Computed values

In the lab, AgAlTe2 (I-42d) shows a band gap of 2.35 eV (chalcopyrite). According to r2SCAN meta-GGA, AgAlTe2 in I-42d has a theoretical band gap of 1.68 eV. According to GW (G0W0 from PBE), GeSnO₄ in Cmmm has a theoretical smallest direct gap of 2.641 eV. According to SevenNet-l3i5 (machine-learned potential), Fe₂SSe in P4mm (remark: doubtful: it includes the strain energy of another functional's geometry) has a formation energy of -0.41 eV per atom. According to GGA-PBEsol, Fe₂PS₅ in Imma has a density of states within about 0.4 eV of the Fermi level of 0.701 states/eV per atom, a spin polarisation near the Fermi level of -6.06 % and a largest spin moment on one atom of 0.863 μB.